DFT results

(-1 5 -4)/(-1 2 -1) asymmetric tilt grain boundary with a 19.1° misorientation about [111] in fcc Rh by r²SCAN -> largest void radius, taken to atomic centers with no atomic radius subtracted 2.15 angstrom
Σ21 (4-21)[11-2] symmetric tilt grain boundary in bcc W by r²SCAN -> radius of the largest empty sphere, measured to the nearest atom center 2.25 angstrom
Σ81 (778)[1-10] symmetric tilt grain boundary in bcc Mo by r²SCAN -> radius of the largest empty sphere, measured to the nearest atom center 2.14 angstrom
Σ3 [1-10] (77-8)/(-1-14) asymmetrical tilt grain boundary in bcc tantalum by r²SCAN -> radius of the largest empty sphere, measured to the nearest atom center 2.01 angstrom
(1 1 10)[1-10] symmetric tilt grain boundary in WSi2 with the C11b structure by r²SCAN -> radius of the largest empty sphere, measured to the nearest atom center 2.09 angstrom
twin boundary on the (-112) plane of β-Ga2O3 by r²SCAN -> radius of the largest empty sphere, measured to the nearest atom center 2.03 angstrom
asymmetric 71° grain boundary (0 0 1)/(-2 0 1) in δ-Ni2Si by r²SCAN -> largest void radius, taken to atomic centers with no atomic radius subtracted 1.96 angstrom
Σ5 (210)[001] symmetric tilt grain boundary in CsCl-type RuAl by r²SCAN -> radius of the largest empty sphere, measured to the nearest atom center 2.08 angstrom
asymmetric 43.1° grain boundary (3 -15 5)/(13 -9 3) (Σ37) in CsCl-type NiAl by r²SCAN -> largest void radius, taken to atomic centers with no atomic radius subtracted 2.09 angstrom
Σ5 (001) twist grain boundary in fcc Au by r²SCAN -> radius of the largest empty sphere, measured to the nearest atom center 2.16 angstrom
twin boundary on the (40-41) plane of WC-structure WC by r²SCAN (remark: a lower structure may exist) -> radius of the largest empty sphere, measured to the nearest atom center 2.04 angstrom
Σ31 (51-60)[0001] symmetric tilt grain boundary in hcp Ru by r²SCAN (remark: a lower structure may exist) -> radius of the largest empty sphere, measured to the nearest atom center 2.00 angstrom
asymmetric 41.0° grain boundary (1 -11 7)/(3 -3 1) (Σ57) in fcc Cu by r²SCAN (remark: a lower structure may exist) -> largest void radius, taken to atomic centers with no atomic radius subtracted 1.96 angstrom
non-symmetric 22° GB on (-1 0 -5)_1/(1 0 2)_2 in TiSi2 (Strukturbericht C54), with a the shortest axis and c the longest by r²SCAN -> largest void radius, taken to atomic centers with no atomic radius subtracted 2.14 angstrom
Σ51 (117)[1-10] symmetric tilt grain boundary in CsCl-type RhAl by r²SCAN -> radius of the largest empty sphere, measured to the nearest atom center 2.14 angstrom
Σ3 [1-10] (110)/(114) asymmetrical tilt grain boundary in diamond-structure carbon by r²SCAN (remark: may depend on the cell's size) -> radius of the largest empty sphere, measured to the nearest atom center 1.89 angstrom